DFT results

## the transition state of the gas-phase ligand exchange Si(CH3)3(N(CH3)2) + SiH3N(CH3)2 → Si(CH3)2(N(CH3)2)2 + SiH3CH3, singlet path
ωB97X-D3(BJ) results
forming Si–C bond length: 2.43 Å
Mayer's bond order for the nascent silicon-carbon bond: 0.37